amorphous InGaZnO4, In atom (bonded to 5 O; 2.67 Å from the defect) at an O vacancy (charge 0; the missing O was bonded to 2 In and 1 Ga; nearest metals Ga at 1.7 Å, In at 1.9 Å, In at 2.7 Å, In at 3.5 Å and In at 3.6 Å) / LAK on r²SCAN geometries (remark: such values missed their lab check, which had only other elements; a learned potential made the glass) / quadrupole coupling C_Q of ¹¹⁵In: -296 MHz
the gas-phase dissociative ionization e⁻ + SbOF2 → SbF2 + O⁺ + 2 e⁻ / CCSD(T)//ωB97X-D3(BJ) (remark: not checked against measurements) / thermochemical threshold energy at 0 K: 16.68 eV
gaseous hmds⁺, rearranged, cation of: bis(trimethylsilyl)aminyl radical / ωB97M-V//ωB97X-D3(BJ) / ground-state spin multiplicity: 1
H_i near the SiO<sub>2</sub>/Si<sub>0.75</sub>Ge<sub>0.25</sub>(110) interface, Si<sub>0.75</sub>Ge<sub>0.25</sub> strained to Si, 0.1 Å into the Si0.75Ge0.25 from interface 2, bonded to 1 O at charge +1, bonded to 1 Si at charge -1 / hybrid DFT (HSE06) (remark: one site in one model) / net spin moment (charge state -1): 0.00 μB / length of the H atom's shortest bond, to Si (charge state -1): 1.493 Å / intrinsic atomic orbital (IAO) charge of the H atom (charge state -1): -0.08 e
Rh(acac)(cod) adsorbed on Rh(111) precovered with 10.2 Si per nm², 1.57 nm² cell, acac: acetylacetonate, cod: 1,5-cyclooctadiene / RPBE//rev-vdW-DF2 (remark: the same calculation in rev-vdW-DF2 missed its lab check on clean surfaces; a bond is so stretched that an adsorbate may be little more than its pieces; an adsorbed state may be short-lived; it binds differently on the clean surface) / change in adsorption energy from the clean surface (positive if weaker): -1.84 eV
rhombohedral AlF<sub>3</sub>, Cr interstitial / DD-RSH-CAM (remark: a lower state may be missing; this method missed its lab check on levels) / emission width at 300 K (hole capture at charge +1): 0.86 eV
SiH3(NMe2) adsorbed on bare θ-TaN(0001), ending in Ta, coverage 1.12 per nm², reacted: split into SiH2 (on Ta), H (on Ta) and C2H6N (on Ta), 1 Si-H and 1 Si-N bonds opened / vdW-DF2 (remark: the same calculation in r2SCAN+rVV10 missed its lab check; the surface is metastable, as it has a lower form; other products may be lower) / reactive adsorption energy from the gas (negative if exothermic): -3.45 eV
gaseous C3F6, name: hexafluoropropene / CCSD(T)//ωB97X-D3(BJ) / vertical ionization energy: 11.19 eV / adiabatic ionization energy: 10.56 eV / adiabatic electron affinity: 0.22 eV
amorphous TiO<sub>2</sub> with 4.1 OH/nm², dicarbonyl(methylcyclopentadienyl)(nitrosyl)molybdenum adsorbed, at a gas pressure of 10 Pa, in a 1.46 nm² simulation cell / transition-state theory on rev-vdW-DF2//r²SCAN+rVV10 (remark: not checked against measurements; one patch of a glass that a learned potential made) / log10 of the equilibrium fractional coverage by the intact molecule, ignoring reactions (250 °C): -7.4
amorphous mixed oxide of indium, gallium and zinc in the atomic proportions 2:2:1, O atom (neighbours In at 2.09 Å (which has 5 O), In at 2.10 Å (6 O), In at 2.10 Å (3 O); 3.03 Å from the defect) at interstitial H (charge -1; as H on metal; nearest metals In at 1.7 Å, In at 3.1 Å, In at 3.2 Å, Ga at 3.4 Å and Ga at 3.5 Å) / LAK on r²SCAN geometries (remark: such values missed their lab check; a learned potential made the glass; usually not the lowest form at this charge; includes a lasting rearrangement of the glass) / quadrupole coupling C_Q of ¹⁷O: 3.98 MHz / field-gradient asymmetry η: 0.72
N_O in a-Ga<sub>2</sub>O<sub>3</sub>, at an O site with original Ga–O bond lengths of 1.82, 1.84 and 1.89 Å / HSE06 (relaxed in HSE06) (remark: a learned potential made the glass; not checked against measurements, and a related check on crystals missed; one site in one model) / transition level below conduction band (+1/0): 0.98 eV / transition level below conduction band (0/-1): 1.48 eV / transition level above valence band (+1/-1): 2.23 eV / transition level above valence band (+1/0): 2.48 eV / transition level above valence band (0/-1): 1.97 eV
Ti<sub>8</sub>C<sub>5</sub> (R-3m) / rev-vdW-DF2 / highest phonon frequency, without LO-TO splitting: 692 cm-1 / zero-point energy: 0.073 eV/atom / vibrational entropy at 298 K per mole of formula units: 202.5 J/(mol K)